DFT results

Y-Sc-Pt-Pd compound Y2ScPt6Pd3 (space group C2/m, no. 12), biaxial ε∥ = +0.75%, (010) plane | LDA | electronic density of states near the Fermi level (within about 0.4 eV) 0.702 states/eV per atom
tantalum vanadium nitride Ta2VN3 (space group Ima2, no. 46) | optB88-vdW | electronic density of states near the Fermi level (within about 0.4 eV) 0.266 states/eV per atom
Ti-Zn-Al compound Ti2ZnAl3 (space group P63/mmc, no. 194), cell parameters taken from Sc2ZnAl3 | LDA | electronic density of states near the Fermi level (within about 0.4 eV) 0.715 states/eV per atom
ordered Mg0.25Hg0.75Se (space group Pm-3m, no. 221) | WC | electronic density of states near the Fermi level (within about 0.4 eV) 0.367 states/eV per atom
Hf-Ga-Al compound HfGaAl2 (space group Fmmm, no. 69) | r2SCAN | electronic density of states near the Fermi level (within about 0.4 eV) 0.280 states/eV per atom
aluminum indium phosphide Al2InP3 (space group P6322, no. 182), biaxial ε∥ = -3.6%, (10-10) plane | r2SCAN | electronic density of states near the Fermi level (within about 0.4 eV) 0.221 states/eV per atom | strain energy 26.86 meV/atom | mean in-plane normal stress in the tension-positive convention -7.042 GPa
PdNi2 (space group Fmmm) | LDA | electronic density of states near the Fermi level (within about 0.4 eV) 1.573 states/eV per atom | spin polarisation near the Fermi level -58.63 % | largest atomic spin magnetic moment 0.690 μ_B
silver boride Ag2B (space group Fm-3m, no. 225) | HSE06 | electronic density of states near the Fermi level (within about 0.4 eV) 0.334 states/eV per atom
Fe-Al compound FeAl2 (space group Fmmm, no. 69) | HISS | electronic density of states near the Fermi level (within about 0.4 eV) 0.189 states/eV per atom | largest atomic spin magnetic moment 2.646 μ_B
calcium ruthenium phosphide CaRu2P2 (space group Fmmm, no. 69) | r²SCAN-L | electronic density of states near the Fermi level (within about 0.4 eV) 0.316 states/eV per atom
HfV2Rh9 (space group P-3m1), +1.6% biaxial strain in the (0001) plane | LDA | electronic density of states near the Fermi level (within about 0.4 eV) 0.801 states/eV per atom
Pt-Co compound Pt3Co (space group Pm-3m, no. 221) | LDA (VWN) | electronic density of states near the Fermi level (within about 0.4 eV) 1.420 states/eV per atom | spin polarisation near the Fermi level -43.40 % | largest atomic spin magnetic moment 1.914 μ_B; vs lab value: ordered moment = 1.64 μB (L1_2 ordered, for Co, bulk, chemically ordered, polarized neutron scattering)
strontium palladium platinum arsenide Sr2PdPtAs2 (space group Pc, no. 7) | PBEsol | electronic density of states near the Fermi level (within about 0.4 eV) 0.417 states/eV per atom | Voigt–Reuss–Hill shear modulus 35.06 GPa | Young's modulus E in the Hill approximation 92.02 GPa | maximum zone-centre vibrational frequency of the computational cell 223.1 cm^-1 | formation energy referenced to the I41md phases of SrPtAs and SrPdAs -2.027 meV/atom | Poisson's ratio (Voigt–Reuss–Hill average) 0.312
Nb-W compound Nb3W2 (space group Fmmm, no. 69) | SG4 | electronic density of states near the Fermi level (within about 0.4 eV) 0.873 states/eV per atom
vanadium ruthenium iridium oxide VRuIr2O8 (space group Immm, no. 71) | LDA | electronic density of states near the Fermi level (within about 0.4 eV) 0.529 states/eV per atom | spin polarisation near the Fermi level 16.22 % | largest atomic spin magnetic moment 0.592 μ_B
Al8N5P3 (space group P3m1, no. 156) | LDA | electronic density of states near the Fermi level (within about 0.4 eV) 0.062 states/eV per atom
Ni-Cu-Ag-Al compound Ni4CuAgAl6 (space group C2/m, no. 12) | optB86b-vdW | electronic density of states near the Fermi level (within about 0.4 eV) 0.311 states/eV per atom
In3SeS (space group P2/m, no. 10) | r2SCAN | electronic density of states near the Fermi level (within about 0.4 eV) 0.202 states/eV per atom | maximum zone-centre vibrational frequency of the computational cell 211.7 cm^-1 | formation energy referenced to the R-3m phases of In3Se2 and In3S2 5.164 meV/atom
Y6Ge3Se2S (space group C2/m, no. 12) | HSE06 | electronic density of states near the Fermi level (within about 0.4 eV) 0.163 states/eV per atom | maximum zone-centre vibrational frequency of the computational cell 219.5 cm^-1 | formation energy referenced to the R-3m phases of Y2GeSe and Y2GeS 3.607 meV/atom
Nb-Cu-Au-Zn compound Nb3Cu2AuZn6 (space group Cmmm, no. 65) | r²SCAN+SOC | electronic density of states near the Fermi level (within about 0.4 eV) 0.375 states/eV per atom | formation energy referenced to the P4/mmm phases of NbCuZn2 and NbAuZn2 -2.186 meV/atom
Sc-Zr-Ni compound ScZrNi2 (space group Cmmm, no. 65) | PBEsol | electronic density of states near the Fermi level (within about 0.4 eV) 0.919 states/eV per atom
Zr3V3C5N (space group P4/mmm, no. 123), cell parameters taken from Ti3V3C5N | HSE06 | electronic density of states near the Fermi level (within about 0.4 eV) 0.316 states/eV per atom
iron gallium silicide Fe3GaSi2 (space group P6/mmm, no. 191), biaxial ε∥ = +1.6%, (0001) plane | LDA | electronic density of states near the Fermi level (within about 0.4 eV) 0.627 states/eV per atom | largest atomic spin magnetic moment 1.449 μ_B
BaSr2NbSn2O9 (space group P3m1, no. 156) | PBEsol (remark: doubtful: a missing or small moment may come from starting with too little spin, or none) | electronic density of states near the Fermi level (within about 0.4 eV) 0.230 states/eV per atom